When a sheet of monoclinic As2Se3 (P21/c) (1 layer) is calculated with PBE+D3, the electron affinity is 3.3 eV.

When a sheet of HfZrSeS3 is calculated with PBEsol, the electron affinity is 5.3 eV.

When a two-dimensional (2D) nanosheet of Re3S4Cl (P-1, triclinic) (2 layers) is calculated with PBE+D3(BJ), the electron affinity is 5.3 eV.

We ran LDA on a two-dimensional (2D) nanosheet of molybdenum(IV) selenide and found that its electron affinity is 4.0 eV.

We ran LDA on a (110) surface slab of CuZnO2 (about 8 Å thick ({110} on the underlying tetragonal axes)) and found that its electron affinity is 5.1 eV.

We ran LDA on the In2AlPAs2 (010) surface (Cm, monoclinic) (4.2 Å film) and found that its electron affinity is 3.8 eV.

When the Y3In2N5 (11-20) surface (R-3m, rhombohedral) (3.4 Å film) is calculated with HSE06, the electron affinity is 2.6 eV.

We ran rVV10 on a sheet of Ga2TeSe (R3m) (4 layers) (remark: doubtful) and found that its electron affinity is 4.3 eV.

When a two-dimensional (2D) nanosheet of ordered W0.5Mo0.5Se2 (Pmma, orthorhombic) (1 layer) is calculated with LDA, the electron affinity is 4.0 eV.

When the Cd2HgSTe2 (010) surface (Imm2, orthorhombic) (4.5 Å film) is calculated with WC, the electron affinity is 3.8 eV.

When the (010) surface of Al2GaAs3 (Imm2) (18.3 Å film) is calculated with r2SCAN, the electron affinity is 4.1 eV.

We ran PBE on a (010)-oriented surface of alumotantite (aluminium tantalate) (5.6 Å film) and found that its electron affinity is 3.0 eV.

We ran PBEsol on the (101) surface of beta-Cu2HgI4 (I-42m) (16.7 Å film) and found that its electron affinity is 4.1 eV.

We ran rSCAN on the (100) surface of Al3As2Sb (I-4m2) (4.2 Å film) and found that its electron affinity is 3.7 eV.

We ran HSE06@PBE on a two-dimensional (2D) nanosheet of GeBiSbTe3Se and found that its electron affinity is 4.2 eV.

We ran PBE on the Al4GeO8 (001) surface (C2/m, monoclinic) (7.6 Å film) and found that its electron affinity is 4.9 eV.